Simulation summary

| crystal | symmetry | system | functional | remark | result |
|---|---|---|---|---|---|
| hexagonal TaSi2 (tantalum disilicide) | P6222 | Li_{Ta} center, rich conditions defined by equilibrium with the elemental solids or by vacancy formation energies falling to zero, other intermetallic or compound phases disregarded | r²SCAN | not checked against measurements | solution energy (Ta-rich, Li from bulk Li) 2.29 eV; solution energy (Si-rich, Li from bulk Li) 0.91 eV |
| interstitial Cu in amorphous ZrO2 | - | q = +2, midgap Fermi level, mean over the most stable site in each supercell | r²SCAN | not checked against measurements; a learned potential made the glass | solution energy (against bulk Cu) 0.60 eV; solution energy (against a free Cu atom) -3.30 eV |
| cubic Cu (copper) | Fm-3m | O_{i} center, lowest-energy site, O coordinated by 6 Cu, O from H2O with H2 released | r2SCAN+rVV10 on rescaled r2SCAN geometries | the same calculation in r2SCAN missed its lab check on heats of solution | solution energy (without zero-point energy) 2.53 eV; solution energy (with zero-point energy from r2SCAN) 2.31 eV |
| hydrogenated amorphous silicon carbonitride (a-SiCN:H, 21 at.% H, Si46N32C26H28 cell) | - | one NH3 molecule, at the minimum-energy site of one simulation cell, centre 1.89 Å from the closest atom of the guest-free glass, closest contact H···H = 1.30 Å | r2SCAN on r2SCAN+rVV10 geometries | not checked against measurements; the glass is a bond-switching model; bonds of the glass change; for the intact gas, which may also react with the glass | solution energy (from the free gas, negative if bound) -0.31 eV |
| an extra Mg atom in organosilicate glass (SiCOH) with CH2 as a quarter of its bridges | - | charge +2, Fermi level at mid-gap, mean over cells' lowest sites | PBEsol on r2SCAN geometries | not checked against measurements; the glass is a bond-switching model | solution energy (against bulk Mg) 1.17 eV; solution energy (against a free Mg atom) -0.54 eV |
| Ta2O5 in non-crystalline form | - | one H2 molecule, most stable location in one simulation box, center-to-nearest-atom distance in undisturbed glass: 2.66 Å, shortest contact: H···O 2.41 Å | r2SCAN+rVV10 | not checked against measurements; a learned potential made the glass | solution energy (from the free gas, negative if bound) -0.14 eV; zero-point correction to the solution energy 0.09 eV |
| Ir | Fm-3m | I trapped at a vacancy, I next to 12 Ir, including the vacancy's formation, I taken from I2 gas | RPBE on rescaled r2SCAN geometries | not checked against measurements | solution energy (without zero-point energy) 4.72 eV; solution energy (with zero-point energy from r2SCAN) 4.73 eV |
| one excess Zn atom in hydrogenated a-SiN at 20 at.% H | - | q = +1, midgap Fermi level, mean over the most stable site in each supercell | DD-PBE0 on r2SCAN geometries | not checked against measurements; the glass is a bond-switching model; the guest binds to a flaw of the glass in some cells | solution energy (against a free Zn atom) 0.72 eV |
| interstitial La in amorphous Al2SiO5 | - | q = +3, midgap Fermi level, mean over the most stable site in each supercell | r2SCAN+rVV10 on r2SCAN geometries | not checked against measurements; a learned potential made the glass | solution energy (against bulk La) -4.22 eV; solution energy (against a free La atom) -8.44 eV |
| H12Si108 model of a-Si:H with 10% H | - | one N2 molecule, most stable location in one simulation box, center-to-nearest-atom distance in undisturbed glass: 2.77 Å, shortest contact: N···Si 2.77 Å | r2SCAN on r2SCAN+rVV10 geometries | not checked against measurements; a learned potential made the glass; for the intact gas, which may also react with the glass | solution energy (from the free gas, negative if bound) 0.71 eV |
| cubic Al3Sc (scandium trialuminide) | Pm-3m | Ta_{Sc} center, rich conditions defined by equilibrium with the elemental solids or by vacancy formation energies falling to zero, other intermetallic or compound phases disregarded | r²SCAN | not checked against measurements | solution energy (Al-rich, Ta from bulk Ta) -0.90 eV; solution energy (Sc-rich, Ta from bulk Ta) 1.06 eV |
| hexagonal Pd2Si (palladium silicide) | P-62m | H trapped at a vacancy of Si, most favorable of the nonequivalent Si sites, H in 3-fold Pd coordination, counting the cost of creating the vacancy, chemical potentials of H from gaseous H2 and of Si from its elemental phase | r²SCAN | not checked against measurements | solution energy (without zero-point energy) 2.26 eV; solution energy (with zero-point energy) 2.27 eV |
| H-free amorphous silicon oxycarbide with 9 at.% C (Si42C10O64 model) | - | one HF molecule, most stable location in one simulation box, center-to-nearest-atom distance in undisturbed glass: 2.62 Å, shortest contact: H···O 1.69 Å | r2SCAN+rVV10 | not checked against measurements; the glass is a bond-switching model; for the intact gas, which may also react with the glass | solution energy (from the free gas, negative if bound) -0.59 eV; zero-point correction to the solution energy 0.08 eV |
| hexagonal Ti2AlN | P63/mmc | Cu_{Ti} center | r²SCAN | not checked against measurements | solution energy (against bulk Cu and bulk Ti) 3.01 eV |
| Pt | Fm-3m | interstitial C, most stable site, C next to 4 Pt, C taken from diamond | r²SCAN | this method missed its lab check on heats of solution; run without spin, though r2SCAN would give the crystal moments | solution energy (without zero-point energy) 1.61 eV |
| cubic RhAl (rhodium aluminide) | Pm-3m | N trapped at a vacancy of Rh, N coordinated by 4 Al and 1 Rh, vacancy formation energy included, N referenced to N2 gas and removed Rh to elemental Rh | r²SCAN | not checked against measurements | solution energy (without zero-point energy) 2.53 eV; solution energy (with zero-point energy) 2.55 eV |